gaseous IrCp(CO)(PH3)⁺, doublet, cation of: carbonyl(cyclopentadienyl)(phosphine)iridium by ωB97X-D3(BJ) => Hirshfeld spin population on the carbonyl ligand 0.10, Hirshfeld spin population on the phosphine ligand 0.07
gaseous IrCp(CO)(py)⁻, doublet, anion of: carbonyl(cyclopentadienyl)(pyridine)iridium by ωB97X-D3(BJ) => Hirshfeld spin population on the carbonyl ligand 0.01, Hirshfeld spin population on the pyridine ligand 0.98
gaseous IrCp(CO)(PH3)⁻, doublet, anion of: carbonyl(cyclopentadienyl)(phosphine)iridium by ωB97X-D3(BJ) (remark: the ion is at best metastable) => Hirshfeld spin population on the carbonyl ligand 0.15, Hirshfeld spin population on the phosphine ligand 0.16
gaseous IrCp(CO)(PF3)⁺, doublet, cation of: carbonyl(cyclopentadienyl)(trifluorophosphine)iridium by ωB97X-D3(BJ) => Hirshfeld spin population on the carbonyl ligand 0.09, Hirshfeld spin population on the trifluorophosphine ligand 0.07
gaseous RhCp(CO)(PH3)⁻, doublet, anion of: carbonyl(cyclopentadienyl)(phosphine)rhodium by ωB97X-D3(BJ) => Hirshfeld spin population on the carbonyl ligand 0.15, Hirshfeld spin population on the phosphine ligand 0.12